DFT results

non-crystalline Ta<sub>2</sub>O<sub>5</sub> with 4.7 surface OH groups per square nanometer, reaction C4H10O3P* + H2 → BuPO3H2 + H* at a full inhibitor layer of butylphosphonic acid (bound by BuPO3H2 + OH* → PC4H10O3* + H2O; 4.7 per nm²), 1.27 nm² surface unit cell, gas-phase pressure of 10 Pa by transition-state theory on HSE06-D3(BJ)//r2SCAN+rVV10 (remark: r2SCAN+rVV10 missed its lab check on layers' densities and losses; one patch of a glass that a learned potential made; the reference surface relaxed to a lower form; the slab has a lower form) => E<sub>a</sub>(from adsorbed state, 250 °C) in the Arrhenius rate law 0.86 eV, log k (base 10, k in s⁻¹) for the surface reaction from the adsorbed state at 250 °C 3.0, base-10 logarithm of the reverse rate coefficient in s⁻¹ at 250 °C 12.4, Arrhenius-form activation energy for release of the gaseous product from the surface at 250 °C 1.91 eV, log10[k<sub>des</sub>(product) (s⁻¹)] at 250 °C 3.0, log10 of the reactive sticking probability at 250 °C -19.1
isolated neutral P–W atom pair, lowest-energy state found, zero impact parameter, as a function of c.m. collision energy by scalar-relativistic PBE0 (remark: not checked against measurements; lacks spin-orbit coupling, which matters here) => minimum approach distance at an energy of 1 eV 1.681 angstrom, minimum approach distance at an energy of 3 eV 1.627 angstrom, minimum approach distance at an energy of 10 eV 1.497 angstrom, minimum approach distance at an energy of 30 eV 1.304 angstrom, minimum approach distance at an energy of 100 eV 1.042 angstrom, minimum approach distance at an energy of 300 eV 0.806 angstrom